DFT results

Task: estimate the DD-r2SCAN result for a Ta–Y defect pair (TaHf–YHf) in monoclinic hafnium dioxide (P2_1/c) (in its lowest form at each charge) (remark: the supercell may bias an open shell's anisotropy; not checked against measurements).
Answer: dE_f/dε_∥ ((001) biaxial strain, tension positive, charge state -1, E_F = E_VBM) -121 meV/% and strain derivative of the defect formation energy under uniaxial tension along [100], charge state -1, Fermi level at the VBM -81 meV/%